Calculated properties

gaseous VMe2, name: dimethylvanadium by PBE0-D3(BJ)//ωB97X-D3(BJ) (remark: not checked against measurements) -> IE_v 7.46 eV, adiabatic ionisation energy to the rearranged cation 6.43 eV, vertical electron affinity EA_v 0.51 eV, adiabatic electron affinity (EA_a) 0.65 eV, anion VDE 0.75 eV
free-standing (110) film of 10 cation layers cut from zinc blende (F-43m) AlN, indexed on a 4.4 × 4.4 × 4.4 Å cell, 2×2 cell, with 3 HF taken up on each face per 54 Å² cell by PBEsol on r2SCAN+rVV10 geometries (remark: not checked against measurements; sensitive to the arrangement of H) -> magnitude of the vacuum-level step across the film 0.00 eV